Simulation summary

Mn₂AlGe in I4/mmm / LDA / noncollinear stabilization energy relative to the most stable collinear configuration: 30.0 meV per magnetic atom / energy lowering due to spin noncollinearity with the structure frozen: 30.6 meV per magnetic atom / energy lowering from the most stable planar or collinear to a non-coplanar spin structure: 0.0 meV per magnetic atom / E(trial's own order) − E(lowest order found, collinear or not): 38.7 meV per magnetic atom / angle between the closest noncollinear magnetic moments: 72 ° / net moment per magnetic atom from an unconstrained noncollinear calculation: 0.00 Bohr magnetons
FeIn₂Te₄ in Cm / r²SCAN+rVV10 / noncollinear stabilization energy relative to the most stable collinear configuration: 8.4 meV per magnetic atom / energy lowering due to spin noncollinearity with the structure frozen: 7.1 meV per magnetic atom / energy lowering from the most stable planar or collinear to a non-coplanar spin structure: 0.0 meV per magnetic atom / E(trial's own order) − E(lowest order found, collinear or not): 8.4 meV per magnetic atom / angle between the closest noncollinear magnetic moments: 126 ° / net moment per magnetic atom from an unconstrained noncollinear calculation: 0.22 Bohr magnetons
Cu8W3MoTc4O24 in R-3 / r²SCAN+U / noncollinear stabilization energy relative to the most stable collinear configuration: 0.0 meV per magnetic atom / energy lowering due to spin noncollinearity with the structure frozen: 0.7 meV per magnetic atom / energy lowering from the most stable planar or collinear to a non-coplanar spin structure: 0.0 meV per magnetic atom / E(trial's own order) − E(lowest order found, collinear or not): 5.5 meV per magnetic atom / net moment per magnetic atom from an unconstrained noncollinear calculation: 0.00 Bohr magnetons / magnetisation with non-collinear order allowed: 0.00 T
YCu₃CrTc₃O₁₂ in R3̄ / r²SCAN+U / noncollinear stabilization energy relative to the most stable collinear configuration: 11.7 meV per magnetic atom / energy lowering due to spin noncollinearity with the structure frozen: 8.2 meV per magnetic atom / energy lowering from the most stable planar or collinear to a non-coplanar spin structure: 0.0 meV per magnetic atom / E(trial's own order) − E(lowest order found, collinear or not): 11.7 meV per magnetic atom / angle between the closest noncollinear magnetic moments: 125 ° / net moment per magnetic atom from an unconstrained noncollinear calculation: 0.49 Bohr magnetons
Fe₃ScO₆ in P2₁ / r²SCAN+U / noncollinear stabilization energy relative to the most stable collinear configuration: 7.4 meV per magnetic atom / energy lowering due to spin noncollinearity with the structure frozen: 4.9 meV per magnetic atom / energy lowering from the most stable planar or collinear to a non-coplanar spin structure: 0.0 meV per magnetic atom / E(trial's own order) − E(lowest order found, collinear or not): 7.4 meV per magnetic atom / angle between the closest noncollinear magnetic moments: 118 ° / net moment per magnetic atom from an unconstrained noncollinear calculation: 0.43 Bohr magnetons
L12 Mn3Ge in Pm-3m / r2SCAN / noncollinear stabilization energy relative to the most stable collinear configuration: 94.8 meV per magnetic atom / energy lowering due to spin noncollinearity with the structure frozen: 113.3 meV per magnetic atom / E(trial's own order) − E(lowest order found, collinear or not): 123.6 meV per magnetic atom / angle between the closest noncollinear magnetic moments: 108 ° / net moment per magnetic atom from an unconstrained noncollinear calculation: 1.23 Bohr magnetons / magnetisation with non-collinear order allowed: 0.77 T